{"compound": "regular N atom (as a self-trapping site) near the interface of SiO2 on Si3N4", "system": "6.2 Å into the amorphous Si3N4 from interface 2, at a site bonded to 3 Si", "method": "TASK", "remark": "one site in one model; shallow levels aren't counted", "stable charge state across the a-Si3N4 band gap [e]": 0.00}